First-principles data

methylated a-SiO₂ (SiOCH model) with 2.8 Si-CH₃ and 1.4 OH per nm², reaction O-H* + Ru(tmm)(CO)3 → O-Ru(CO)3(tmm·H)* (Ru(tmm)(CO)3 = tricarbonyl(trimethylenemethane)ruthenium) at a full inhibitor layer of butyl(dimethylamino)dimethylsilane (bound by SiMe2(nBu)(NMe2) + H* → SiC6H15* + C2H7N; 0.7 per nm²), 1.45 nm² cell, gas at 10 Pa by transition-state theory on optB88-vdW//r2SCAN+rVV10 (remark: not checked against measurements; a higher saddle may lie on the way; an unconfirmed saddle; one patch of a glass that a learned potential made; the slab may have a lower form; with estimated vibrations) -> Arrhenius activation energy of the reaction from the adsorbed state (250 °C) 1.51 eV, log10 of the rate constant of the reaction from the adsorbed state in s⁻¹ (250 °C) -1.4, log10 of the reverse rate constant in s⁻¹ (250 °C) 5.5, log10 of the forward rate per site in s⁻¹, ignoring the reverse reaction (250 °C) -7.9